DFT results

Ge2Zn2STe3 (space group P4/mmm)
functional: GGA-PBEsol
formation enthalpy: -0.15 eV atom⁻¹

Ta4MoTe10 (space group R3m)
functional: rev-vdW-DF2
remark: doubtful: it includes the strain energy of another functional's geometry
formation enthalpy: -0.25 eV atom⁻¹

Pt3Er (space group Pm-3m)
functional: HSE
calculated energy band gap: 0.00 eV

CuRbF6 (space group R-3)
functional: PET-MAD-S 1.6 (machine-learned potential)
elastic tensor component C44: 1.96 GPa
Poisson's ratio (Hill): 0.377
polycrystalline longitudinal sound velocity: 2.499 km s⁻¹
isotropic aggregate VS: 1.110 km s⁻¹
Debye temperature ΘD from the average sound velocity: 151.3 K

NiW3Ti2 (space group C2), at a pressure of 8 GPa
functional: r²SCAN
V/N: 14.9 Å^3/atom

AuK4I2Cl (space group Imma)
functional: PET-OMAD-S (machine-learned potential)
V/N: 38.1 Å^3/atom

Zn3MgSe4 (space group Pm)
functional: HSE
calculated energy band gap: 2.56 eV

GaZn2Y3 (space group P-3m1)
functional: HSE
calculated energy band gap: 0.00 eV

SnTi2BaO6 (space group P4/mmm)
functional: r²SCAN
formation enthalpy: -2.92 eV atom⁻¹

CaAl2S4 (space group I422), +1.6% uniaxial strain along [100]
functional: PET-OMAD-S (machine-learned potential)
V/N: 21.3 Å^3/atom

CsSnI2Br (space group Pmmm)
functional: PBEsol+D3(BJ)
remark: doubtful
electron band mass: 0.21 m₀

InSc2YC (space group P4/mmm)
functional: DFT-LDA
electronic density of states near the Fermi level (within about 0.2 eV): 0.236 states/eV per atom

Cd3S2Te (space group Immm)
functional: r2SCAN-L
V/N: 23.1 Å^3/atom

Co3Al3Ti2 (space group R-3m)
functional: PET-OMat-S (machine-learned potential)
elastic tensor component C44: 70.79 GPa
Poisson's ratio (Hill): 0.266
polycrystalline longitudinal sound velocity: 6.639 km s⁻¹
isotropic aggregate VS: 3.750 km s⁻¹
Debye temperature ΘD from the average sound velocity: 522.7 K

SnInCsF6 (space group P312)
functional: SevenNet-l3i5 (machine-learned potential)
elastic tensor component C11: 24.64 GPa
elastic tensor component C12: 39.61 GPa
elastic tensor component C13: 11.63 GPa
elastic tensor component C33: 12.79 GPa
elastic tensor component C44: 5.35 GPa

MoSnSeTe3 (space group P-6m2)
functional: LAK
electronic density of states near the Fermi level (within about 0.4 eV): 0.286 states/eV per atom